YSF (P4/nmm): calculated and measured properties

Density
- calculated, HSE06: 4.011 g/cm³
- experiment: 4.79 g/cm³ (tetragonal PbFCl type, X-ray density)

Lattice constant c
- calculated, HSE06: 5.986 Å
- experiment: 6.8 Å (α (PbFCl type), X-ray powder diffraction)

Lattice constant a
- calculated, HSE06: 4.4 Å
- experiment: 3.77 Å (α (PbFCl type), X-ray powder diffraction)